cubic AlLiH4 (P-43m), biaxially strained by +0.75% in the (110) plane | HSE06@PBE | computed electronic band gap: 4.92 eV
rhombohedral Mn3MgNa2O8 (R-3m) | HSEsol | computed electronic band gap: 2.88 eV